Computed values

## F1 S15 Zn16 in I-43m
DFT (r2SCAN) results
net moment: 0.00 μB per atom

## S15 Sb1 Zn16 in I-43m
DFT (r2SCAN) results
net moment: 0.03 μB per atom

## barium tantalum oxide (BaTa2O6) in P-31m
DFT (r2SCAN) results
net moment: 0.00 μB per atom

## Zn16PoS15 in I-43m
DFT (r2SCAN) results
volume: 20.2 Å³ per atom